Computed values

## Co5IrNi3 in P31m
PET-OMat-S (machine-learned potential) results
bulk modulus: 162 GPa

## RuCo$_4$Al$_5$ in #123
r²SCAN results
volume: 11.7 Å³ per atom

## LuAl3O6 in R3
r2SCAN+D3(BJ)-ATM results
highest zone-centre vibration of the computed cell: 758.8 cm⁻¹

## NbWMo2 in F-43m
HSE06 results
volume: 16.0 Å³ per atom